Ac₂PaNpN₆ (space group P2₁/c)
functional: r2SCAN meta-GGA
number of electrons in occupied 6d states per Ac atom: 1.2
occupied Ac 6d band center relative to the valence band maximum: -2.62 eV
number of electrons in occupied 5f states per Ac atom: 0.4
occupied Ac 5f band center relative to the valence band maximum: -2.24 eV
number of electrons in occupied 6d states per Pa atom: 1.9
occupied Pa 6d band center relative to the valence band maximum: -3.16 eV

Ta2C (space group Pnma)
functional: r2SCAN meta-GGA
number of electrons in occupied 5d states per Ta atom: 3.8
occupied Ta 5d band center relative to the Fermi level: -2.96 eV
number of electrons in occupied 2p states per C atom: 3.3
occupied C 2p band center relative to the Fermi level: -4.72 eV

C₁₆H₁₅NO₄ (space group P-1)
functional: r²SCAN+rVV10
number of electrons in occupied 2p states per N atom: 3.5
occupied N 2p band center relative to the valence band maximum: -4.32 eV

CsCdP3O9 (space group Pnma)
functional: r2SCAN meta-GGA
number of electrons in occupied 2p states per O atom: 5.1
occupied O 2p band center relative to the valence band maximum: -2.80 eV

ZrFe₄P₁₂ (space group Im-3)
functional: r2SCAN meta-GGA
number of electrons in occupied 4d states per Zr atom: 2.9
occupied Zr 4d band center relative to the Fermi level: -3.96 eV
number of electrons in occupied 3d states per Fe atom: 7.1
occupied Fe 3d band center relative to the Fermi level: -2.17 eV
number of electrons in occupied 3p states per P atom: 3.4
occupied P 3p band center relative to the Fermi level: -4.60 eV

Y6Co2Au (space group Immm)
functional: r2SCAN meta-GGA
number of electrons in occupied 4d states per Y atom: 2.1
occupied Y 4d band center relative to the Fermi level: -1.46 eV
number of electrons in occupied 3d states per Co atom: 7.9
occupied Co 3d band center relative to the Fermi level: -1.92 eV
number of electrons in occupied 5d states per Au atom: 9.6
occupied Au 5d band center relative to the Fermi level: -4.77 eV

Y₂Ni₆Ge₃ (space group P-62m)
functional: r2SCAN meta-GGA
number of electrons in occupied 4p states per Ge atom: 3.1
occupied Ge 4p band center relative to the Fermi level: -3.53 eV

Cs₃Pu(PO₄)₂ (space group C2/m)
functional: r²SCAN+U
number of electrons in occupied 3p states per P atom: 1.1
occupied P 3p band center relative to the valence band maximum: -6.60 eV
number of electrons in occupied 2p states per O atom: 5.0
occupied O 2p band center relative to the valence band maximum: -4.28 eV

TiPd₄Au₄ (space group I4/mmm)
functional: r2SCAN meta-GGA
number of electrons in occupied 3d states per Ti atom: 2.6
occupied Ti 3d band center relative to the Fermi level: -2.88 eV
number of electrons in occupied 4d states per Pd atom: 9.4
occupied Pd 4d band center relative to the Fermi level: -2.87 eV
number of electrons in occupied 5d states per Au atom: 9.7
occupied Au 5d band center relative to the Fermi level: -4.56 eV

NaSrInI₄ (space group Imma)
functional: r²SCAN+rVV10
number of electrons in occupied 5s states per In atom: 2.0
occupied In 5s band center relative to the valence band maximum: -2.73 eV
number of electrons in occupied 5p states per In atom: 1.0
number of electrons in occupied 5p states per I atom: 5.6
occupied I 5p band center relative to the valence band maximum: -2.19 eV

ordered La₃Mg₀.₅Zn₀.₅ (space group I4/mmm)
functional: r2SCAN meta-GGA
number of electrons in occupied 5d states per La atom: 2.4
occupied La 5d band center relative to the Fermi level: -0.98 eV
number of electrons in occupied 4f states per La atom: 0.1
occupied La 4f band center relative to the Fermi level: -0.65 eV
number of electrons in occupied 3d states per Zn atom: 10
occupied Zn 3d band center relative to the Fermi level: -6.99 eV

K₂Fe(CO₃)₂ (space group C2/m)
functional: r²SCAN+U
number of electrons in occupied 2p states per O atom: 4.9
occupied O 2p band center relative to the valence band maximum: -4.37 eV

Ce₃CuGeS₇ (space group P6₃)
functional: r2SCAN meta-GGA
number of electrons in occupied 5d states per Ce atom: 1.7
number of electrons in occupied 4f states per Ce atom: 1.2
occupied Ce 4f band center relative to the valence band maximum: -0.25 eV
number of electrons in occupied 3d states per Cu atom: 9.7
occupied Cu 3d band center relative to the valence band maximum: -2.56 eV
number of electrons in occupied 4s states per Ge atom: 1.2

Sc₃CrAl₃Ge₂ (space group P-62m)
functional: r2SCAN meta-GGA
number of electrons in occupied 3d states per Sc atom: 1.9
occupied Sc 3d band center relative to the Fermi level: -2.08 eV
number of electrons in occupied 3d states per Cr atom: 5.2
occupied Cr 3d band center relative to the Fermi level: -2.01 eV
number of electrons in occupied 3p states per Al atom: 2.3
occupied Al 3p band center relative to the Fermi level: -3.50 eV

La2Bi2OS4F (space group P-4m2)
functional: r2SCAN meta-GGA
number of electrons in occupied 6p states per Bi atom: 2.0
occupied Bi 6p band center relative to the Fermi level: -4.32 eV
number of electrons in occupied 2p states per O atom: 4.8
occupied O 2p band center relative to the Fermi level: -4.28 eV
number of electrons in occupied 3p states per S atom: 4.6
occupied S 3p band center relative to the Fermi level: -3.94 eV

Ba₃Fe₂Ga₂Al₂O₁₂ (space group P2₁)
functional: r²SCAN+U
number of electrons in occupied 4p states per Ga atom: 0.8
occupied Ga 4p band center relative to the valence band maximum: -3.16 eV
number of electrons in occupied 3p states per Al atom: 0.7
occupied Al 3p band center relative to the valence band maximum: -2.98 eV
number of electrons in occupied 2p states per O atom: 5.2
occupied O 2p band center relative to the valence band maximum: -1.97 eV

La7Pd3 (space group P63mc)
functional: r2SCAN meta-GGA
number of electrons in occupied 5d states per La atom: 2.2
occupied La 5d band center relative to the Fermi level: -1.33 eV
number of electrons in occupied 4f states per La atom: 0.1
occupied La 4f band center relative to the Fermi level: -1.59 eV
number of electrons in occupied 4d states per Pd atom: 9.2
occupied Pd 4d band center relative to the Fermi level: -3.60 eV

Sr(H₂SO₄)(HSO₄)₂ (space group P-1)
functional: r²SCAN+rVV10
number of electrons in occupied 1s states per H atom: 0.4
occupied H 1s band center relative to the valence band maximum: -8.30 eV
number of electrons in occupied 3p states per S atom: 1.3
occupied S 3p band center relative to the valence band maximum: -6.15 eV
number of electrons in occupied 2p states per O atom: 4.9
occupied O 2p band center relative to the valence band maximum: -2.86 eV

Na₂LaYF₈ (space group I-4m2)
functional: r2SCAN meta-GGA
number of electrons in occupied 5d states per La atom: 0.9
occupied La 5d band center relative to the valence band maximum: -2.06 eV
number of electrons in occupied 4f states per La atom: 0.2
occupied La 4f band center relative to the valence band maximum: -1.12 eV
number of electrons in occupied 4d states per Y atom: 0.9
occupied Y 4d band center relative to the valence band maximum: -2.10 eV

CrSb₂F (space group I4/mmm)
functional: r2SCAN meta-GGA
number of electrons in occupied 3d states per Cr atom: 4.9
occupied Cr 3d band center relative to the Fermi level: -1.89 eV
number of electrons in occupied 5s states per Sb atom: 1.7
occupied Sb 5s band center relative to the Fermi level: -9.11 eV
number of electrons in occupied 5p states per Sb atom: 3.0
occupied Sb 5p band center relative to the Fermi level: -3.06 eV

RbCuMnS₃ (space group P2₁/m)
functional: r2SCAN meta-GGA
number of electrons in occupied 4p states per Rb atom: 6.0
occupied Rb 4p band center relative to the Fermi level: -11.57 eV
number of electrons in occupied 3d states per Cu atom: 9.6
occupied Cu 3d band center relative to the Fermi level: -2.62 eV
number of electrons in occupied 3d states per Mn atom: 5.3
occupied Mn 3d band center relative to the Fermi level: -3.89 eV

Li₆Sr₃Pb₅ (space group Immm)
functional: r2SCAN meta-GGA
number of electrons in occupied 6s states per Pb atom: 1.7
occupied Pb 6s band center relative to the Fermi level: -8.39 eV
number of electrons in occupied 6p states per Pb atom: 3.6
occupied Pb 6p band center relative to the Fermi level: -1.54 eV

SrGeSe₃ (space group C2/m)
functional: r²SCAN+rVV10
number of electrons in occupied 4s states per Ge atom: 1.3
occupied Ge 4s band center relative to the valence band maximum: -9.56 eV
number of electrons in occupied 4p states per Ge atom: 2.3
number of electrons in occupied 4p states per Se atom: 4.7
occupied Se 4p band center relative to the valence band maximum: -2.07 eV

Rb₂PbPuO₆ (space group R-3m)
functional: r2SCAN meta-GGA
number of electrons in occupied 6d states per Pu atom: 1.7
occupied Pu 6d band center relative to the valence band maximum: -3.43 eV
number of electrons in occupied 5f states per Pu atom: 4.8
occupied Pu 5f band center relative to the valence band maximum: -2.19 eV
number of electrons in occupied 2p states per O atom: 4.7
occupied O 2p band center relative to the valence band maximum: -2.32 eV

Ti₂Co₅ZnB₂ (space group P4/mbm)
functional: r2SCAN meta-GGA
number of electrons in occupied 2p states per B atom: 2.8
occupied B 2p band center relative to the Fermi level: -4.66 eV

Rb₂PtP₂ (space group Cmcm)
functional: r²SCAN+rVV10
number of electrons in occupied 4p states per Rb atom: 6.0
occupied Rb 4p band center relative to the valence band maximum: -12.56 eV
number of electrons in occupied 5d states per Pt atom: 9.0
occupied Pt 5d band center relative to the valence band maximum: -3.14 eV
number of electrons in occupied 3p states per P atom: 3.9
occupied P 3p band center relative to the valence band maximum: -3.41 eV

MnNiAs₆ (space group C2/m)
functional: r2SCAN meta-GGA
number of electrons in occupied 3d states per Mn atom: 5.7
occupied Mn 3d band center relative to the Fermi level: -3.05 eV
number of electrons in occupied 3d states per Ni atom: 8.8
occupied Ni 3d band center relative to the Fermi level: -2.90 eV
number of electrons in occupied 4s states per As atom: 1.7
occupied As 4s band center relative to the Fermi level: -11.39 eV

BaAu₁₁Sn (space group C2/m)
functional: r2SCAN meta-GGA
number of electrons in occupied 5p states per Sn atom: 3.0
occupied Sn 5p band center relative to the Fermi level: -4.09 eV

Ba2Mg7F18 (space group P-1)
functional: r2SCAN meta-GGA
number of electrons in occupied 5p states per Ba atom: 6.0
occupied Ba 5p band center relative to the valence band maximum: -8.32 eV
number of electrons in occupied 2p states per F atom: 5.8
occupied F 2p band center relative to the valence band maximum: -1.33 eV

Ba₈PtGa₂ (space group C2/m)
functional: r²SCAN+rVV10
number of electrons in occupied 5p states per Ba atom: 6.0
occupied Ba 5p band center relative to the Fermi level: -14.40 eV
number of electrons in occupied 5d states per Pt atom: 9.5
occupied Pt 5d band center relative to the Fermi level: -3.27 eV
number of electrons in occupied 4s states per Ga atom: 1.8
occupied Ga 4s band center relative to the Fermi level: -5.56 eV

Sr₂CuF₇ (space group C2/c)
functional: r2SCAN meta-GGA
number of electrons in occupied 3d states per Cu atom: 8.8
occupied Cu 3d band center relative to the valence band maximum: -2.73 eV
number of electrons in occupied 2p states per F atom: 5.7
occupied F 2p band center relative to the valence band maximum: -1.94 eV

K₂Ga₂Sn (space group I4/mmm)
functional: r2SCAN meta-GGA
number of electrons in occupied 3p states per K atom: 6.0
occupied K 3p band center relative to the Fermi level: -16.11 eV
number of electrons in occupied 4s states per Ga atom: 1.1
occupied Ga 4s band center relative to the Fermi level: -6.93 eV
number of electrons in occupied 4p states per Ga atom: 2.2
occupied Ga 4p band center relative to the Fermi level: -3.68 eV